Computed values

Compound & System & Theory & Remark & Result \\
\hline
amorphous HfO₂ film on a monolayer of WS₂ & model's 9 O atoms bonded to two Hf in the amorphous HfO2 in a stack & PBEsol on HSE06+D3(BJ) geometries & atoms' shifts narrowly missed their lab check; one small model of the interface & mean initial-state O 1s binding energy shift relative to the average in the amorphous HfO₂ interior -0.53 eV; min ΔE_B(O 1s, initial state) relative to the amorphous HfO₂ interior mean -0.70 eV; highest initial-state O 1s binding energy shift with respect to the average inside the a-HfO₂ -0.31 eV \\
Hf(NMe2)4 adsorbed on Si0.5Ge0.5(100), with OH on each dimer's Si and H on its Ge, on alternate sides of the row & coverage 0.82 per nm², reacted: HfC8H25N4 (with H from the surface, on O) & HSE06-D3//r2SCAN+rVV10 & not checked against measurements; one random arrangement of the alloy; other products may be lower & ΔE_ads, reactive, from the gas phase (exothermic < 0) -2.50 eV \\
fully passivated Si(100)-2×1 with one NH₂ on each dimer atom along one side of the row and one H on each along the other & band of the Si-N stretch of NH2 bonded to Si (mixed with the motion of the slab's own bonds; one mode per cell) at the reacting site after the step N-H* + MoO2Cl2 → N-MoO2Cl* + HCl, 1.2 nm² cell & rev-vdW-DF2 & the product may have lower forms & wave number (harmonic) 755 cm^-1 \\
reaction 3 Ir(EtCp)(cod)(g) + 5 SiH2Cl2(g) → Ir3Si5(s) + 3 cyclo[C(CHCH3)CHCHCHCH](g) + 3 CHCCCH(g) + 6 C2H2(g) + 21/2 H2(g) + 10 HCl(g) & cod: 1,5-cyclooctadiene & CCSD(T) with measured sublimation enthalpies and rev-vdW-DF2's formation energy of the solid & - & ΔH(298 K) of reaction 31.93 eV \\